Simulation summary

IrCl2 on Al/Ir-terminated IrAl(110) was studied in rev-vdW-DF2, where its nearest surface Al distance from adsorbate Ir equals 2.38 Å, its shortest Ir_ads–Ir_surf distance equals 2.81 Å, its nearest surface Ir distance from adsorbate Cl equals 2.50 Å and its r(Ir–Cl) within the adsorbate equals 2.29 Å.